{"compound": "Tb2NiAl6", "space_group": "I4/mmm", "method": "r2SCAN meta-GGA", "bulk modulus B_0 [GPa]": 86}
{"compound": "WFeB", "space_group": "Pnma", "method": "DFT (PBE)", "bulk modulus B_0 [GPa]": 312}